1. amorphous Ge81Si19 oxide: r2SCAN+rVV10 (remark: a learned potential made the glass) material density 3.439 g/cm3, Young's modulus (Y) 50.2 GPa, average coordination number of the cations 4.06, bond length (mean) 1.728 Å, formation energy -1.94 eV/atom
2. amorphous Zr58Ta42 oxide: r2SCAN+rVV10 (remark: a learned potential made the glass) material density 6.613 g/cm3, Young's modulus (Y) 118 GPa, average coordination number of the cations 6.24, bond length (mean) 2.074 Å, formation energy -3.37 eV/atom